the reaction SiCl3F* → SiCl3* + F* on Si-terminated MnP-type RhSi(011) (axes b < a < c); r²SCAN+rVV10//rev-vdW-DF2 (remark: the same calculation in rev-vdW-DF2 missed its lab check; further bonds break past the saddle); activation energy (Ea) relative to the adsorbed reactant state: 0.93 eV; ETS relative to the gas-phase reactant: 0.45 eV
reaction cyclo[CH(SiH)CHCHCHCH]* → cyclo[CH(Si)CHCHCHCH]* + H* on Si-terminated hexagonal MoSi2(10-11); rev-vdW-DF2 (remark: this method missed its lab check); activation energy (Ea) relative to the adsorbed reactant state: 0.15 eV
the reaction CHCHCHCCHCH* → CHCHCHC* + C2H2* on Ru(10-11); optB88-vdW//rev-vdW-DF2 (remark: the same calculation in rev-vdW-DF2 missed its lab check); activation energy (Ea) relative to the adsorbed reactant state: 0.72 eV
splitting of Ir(acac)2 adsorbed on Ir(211) into surface-bound Ir(CH3C(O)CC(CH3)O)(acac) and one H adatom, acac: acetylacetonate; RPBE//rev-vdW-DF2; activation energy (Ea) relative to the adsorbed reactant state: 1.01 eV
the reaction Mo(PhEt)2* → Mo(PhEt)* + PhEt* on Mo(110), PhEt: ethylbenzene; rev-vdW-DF2 (remark: this method missed its lab check; the path may rise further; only an estimate, as no saddle converged); activation energy (Ea) relative to the adsorbed reactant state: 1.08 eV; ETS relative to the gas-phase reactant: -1.12 eV
O-transfer step from adsorbed CH2C(O)N to the Cu(111) surface, CH2C(O)N* → CH2CN* + O*; r²SCAN+rVV10//rev-vdW-DF2 (remark: the same calculation in rev-vdW-DF2 missed its lab check); activation energy (Ea) relative to the adsorbed reactant state: 0.87 eV
splitting of CH3C(CH3)NCHCH* into CH3CCH3* and CHCHN* on the NiSi2(111) surface with silicon as the outermost layer; RPBE//rev-vdW-DF2; activation energy (Ea) relative to the adsorbed reactant state: 0.54 eV
CH2CN(ads) → CHCN(ads) + H(ads) on Al-terminated RuAl(100); RPBE//rev-vdW-DF2; activation energy (Ea) relative to the adsorbed reactant state: 1.30 eV